compound & symmetry & case & method & result \\
\hline
MoVTe4 & P-6m2 & - & revTPSS & net spin moment 0.2 μB/atom \\
Sr$_6$ZrO$_8$ & No. 225 & +4.5% uniaxial strain along [111], other dimensions held & CAM-B3LYP & calculated energy gap 8.0 eV \\
Hf$_4$CN & No. 65 & - & r2SCAN+D3(BJ)-ATM & mean atomic volume 16 Å³/atom \\
Ti$_2$MoSn & No. 123 & - & LDA & density of states N(E) averaged over approximately E$_F$ ± 0.2 eV 0.629 states/eV per atom; average band velocity magnitude at E$_F$ 3.062 10⁵ m/s \\